GGA-PBEsol run on triclinic Li₄Si₂SeS₅ [#1] finished: Hill shear modulus = 15.29 GPa, VRH Young's modulus = 40.15 GPa, highest phonon frequency at q = 0 for the cell used in the calculation = 582.8 cm^-1, mixing energy relative to Li₂SiSe₃ and Li₂SiS₃ in the Cc structure = -3.066 meV per atom, VRH Poisson's ratio = 0.313, longitudinal sound speed in the polycrystalline material = 4.981 km s⁻¹
PET-OMat-S (machine-learned potential) run on NbCo2Zn [Fm-3m], +2.4% biaxial strain in the (001) plane, other dimensions held finished: strain energy = 17.24 meV per atom, ⟨σ_∥⟩ (tension positive) = 8.350 GPa
r2SCAN+D3(BJ) run on monoclinic ordered SnS₁.₅Se₀.₅ [#12] finished: mean atomic volume = 24 Å³/atom
HSE run on tetragonal Ba₃InO₄F [#140] (remark: without LO-TO splitting) finished: ω_max(Γ) = 610 cm^-1
PET-OMat-S (machine-learned potential) run on tetragonal CaZnAsN [#129] finished: lowest zone-centre optic mode frequency (negative when imaginary) = -89.80 cm^-1
rVV10 run on rhombohedral Li₂HfI₆ [#148] finished: electron effective mass m* = 1.54 mₑ
PBEsol+D3 run on hexagonal AgAuAl₂O₄ [#187] finished: directionally averaged hole effective mass (harmonic mean) = 0.470 mₑ, Hill shear modulus = 48.81 GPa, VRH Young's modulus = 134.4 GPa, second-order elastic constant C11 = 323.2 GPa, second-order elastic constant C12 = 90.80 GPa
GGA-PBEsol run on Cd7S5Se2 [R3m] finished: length of lattice vector a = 4.168 Å, c = 71.56 Å, density ρ = 5.113 g/cc, nearest-neighbor distance averaged over all atoms = 2.541 Å
HSE run on Ca2CoZnO2Se2 [P3m1] (remark: not the ground state; without LO-TO splitting) finished: ω_max(Γ) = 631 cm^-1
HISS run on HfPd2Cu [I4/mmm] finished: density of states within about 0.2 eV of the Fermi energy = 0.307 states/eV per atom, average Fermi velocity = 6.681 10⁵ m/s
optB88-vdW run on hexagonal Rb₂AgAuTe₂ [#187] (remark: without LO-TO splitting) finished: ω_max(Γ) = 137 cm^-1
GGA-PBEsol run on tetragonal Au₄Si [#121], -4.5% uniaxial strain along [110], other dimensions held finished: density of states within about 0.2 eV of the Fermi energy = 0.129 states/eV per atom, strain energy = 18.88 meV per atom, longitudinal stress in uniaxial tension (+) or compression (−) = -8.371 GPa
SCAN run on tetragonal Sr₄Sb₂O [#107] finished: computed direct band gap = 1.426 eV
LDA run on tetragonal Li₂BaS₂ [#139] finished: computed direct band gap = 1.790 eV
GGA-PBEsol run on hexagonal Ni₄SiAs₃ [#187] finished: second-order elastic constant C33 = 253.5 GPa, second-order elastic constant C44 = 82.66 GPa, VRH Poisson's ratio = 0.342, longitudinal sound speed in the polycrystalline material = 5.639 km s⁻¹, polycrystalline shear wave velocity = 2.760 km s⁻¹, Debye temperature from elastic constants = 388.1 K
SevenNet-0 (machine-learned potential) run on orthorhombic BaSrCu₃O₅ [#38] finished: formation energy per atom = -1.5 eV atom⁻¹
MACE-MPA-0 (machine-learned potential) run on tetragonal CaCuPN [#129] finished: lowest zone-centre optic mode frequency (negative when imaginary) = 105.7 cm^-1
HSE run on hexagonal Y₂Ni₂GeSi [#187], on the lattice of La2Ni2GeSi finished: density of states within about 0.2 eV of the Fermi energy = 0.536 states/eV per atom
HSE run on orthorhombic ScGa₂ [#63] (remark: without LO-TO splitting) finished: ω_max(Γ) = 276 cm^-1
r2SCAN+D3(BJ) run on monoclinic Ti₂ZrSnS₈ [#8] (remark: doubtful: the cell and its end members may not have kept one structure) finished: mixing energy relative to TiSnS₄ and TiZrS₄ in the P3m1 structure = 34.52 meV per atom
PBE0 run on Ba2CdTe2F2 [P-4m2], on the lattice of Ba2ZnTe2F2 finished: computed band gap E_g = 3.4 eV
r²SCAN run on tetragonal Pt₅InAs [#123] finished: density of states within about 0.2 eV of the Fermi energy = 0.160 states/eV per atom
r²SCAN run on GeSi2 [P-3m1], at 1 GPa finished: lowest zone-centre optic mode frequency (negative when imaginary) = 79.41 cm^-1, κ_l,avg (300 K) = 82.56 W m-1 K-1, lattice thermal conductivity perpendicular to the c axis at 300 K = 89.42 W m-1 K-1, κ_L,c(300 K) = 68.82 W m-1 K-1, average lattice thermal conductivity of the isotopically pure crystal at 300 K = 95.75 W m-1 K-1
MACE-MPA-0 (machine-learned potential) run on rhombohedral Ba₂PdCu [#160] (remark: without LO-TO splitting) finished: ω_max(Γ) = 133 cm^-1